Calculated properties

At the RPBE//rev-vdW-DF2 level, the reaction Rh(cod)(Cp)* → Rh(cyclo[CH2CH2CHCHCH2CHCHCH])(Cp)* + H* on Rh(111) precovered with 5.7 NH per nm² (1.57 nm² cell, cod: 1,5-cyclooctadiene) shows an E$_a$,app (from the gas-phase reactant) of 2.19 eV.
According to r2SCAN, polar orthorhombic (Pca21) Hf0.5Zr0.5O2 with Y on 12.5% of the cation sites, Ce on 6.25% of the cation sites and compensating vacancies on 3.12% of the O sites (stress-free, one quasi-random Hf13Zr13Y4Ce2O62 cell, single domain, axis 1 the long one and 3 along the polarization as counted from fluorite) (remark: not checked against measurements; the polar phase is strongly distorted; a more distorted form of the stress-free polar phase is lower) has an elastic stiffness constant C$_{44}$ of 70 GPa, an elastic stiffness constant C$_{55}$ of 60 GPa and an elastic stiffness constant C$_{66}$ of 79 GPa.